{"compound": "amorphous Al2O3 surface with an OH density of 7.2 nm⁻²", "system": "reaction SiMe2Cl2 → SiMe2Cl* + Cl* (SiMe2Cl2 = dichlorodimethylsilane), 1.11 nm² cell", "method": "ωB97M-V//r²SCAN+rVV10", "remark": "r2SCAN+rVV10 missed its lab check on barriers; a lower path may exist; one patch of a glass that a learned potential made; the slab has a lower form", "activation barrier from the adsorbed state [eV]": 1.22, "apparent barrier (transition state vs. separated reactants) [eV]": 0.27}
{"compound": "AlH2(N(CH3)2) adsorption on Al/Co-terminated CoAl(110)", "method": "RPBE//rev-vdW-DF2", "remark": "the same calculation in rev-vdW-DF2 missed its lab check", "binding energy to the surface (negative if bound) [eV]": -2.87, "formation energy taking Al(s), CH4(g), NH3(g) and H2(g) as the reference states [eV]": -0.10}